DFT results

Calculations on KY₂AuTe₄ [Cmcm] with r2SCAN+rVV10 yield a mean Bader basin volume V_Bader of K of 20.9 Å^3, a mean Bader basin volume V_Bader of Y of 16.6 Å^3, a mean Bader basin volume V_Bader of Au of 26.3 Å^3 and a mean Bader basin volume V_Bader of Te of 43.0 Å^3. With r2SCAN+rVV10 shifted to the HSE06 gap, we obtain for RaSr₂As₂ [P3̄m1] a long-wavelength index of refraction of 2.56, an ε_inf of 6.56, a 589 nm refractive index of 3.11, a zero-frequency electronic birefringence Δn(0) of 0.058, a birefringence Δn at 589 nm of 0.019 and a direct optical absorption onset E_onset at 1 μm⁻¹ of 2.06 eV.